Simulation summary

crystal; case; functional; remark; result
(2×2)-O/Ru(0001) (0.25 ML, hcp hollow); "surface Ru atom (bonded to 9 Ru, and to F of the adsorbate; 1.2 Å below the adsorbate-free surface's top heavy atom; one of 3 alike) beside reacted CF (split into CO (with O from the slab, on Ru) and F (on Ru)), coverage 0.99 per nm²"; r²SCAN on r²SCAN+rVV10 geometries; other products may be lower; "ground-state partial charge on Ru from Bader analysis 0.14 e; Bader charge of Ru with the core hole (hole charge included) -0.15 e; peak-to-peak variation of the initial-state ruthenium 3d5/2 shift among like atoms 0.18 eV"
clean RuAl(110) slab; "surface Ru atom (bonded to 6 Al and 4 Ru, and to Si of the adsorbate; level with the adsorbate-free surface's top heavy atom) beside intact adsorbed Si(OEt)4, coverage 1.00 per nm²"; r²SCAN on r²SCAN+rVV10 geometries; at best metastable, as a reacted form is lower; "ground-state partial charge on Ru from Bader analysis -1.72 e; Bader charge of Ru with the core hole (hole charge included) -1.66 e"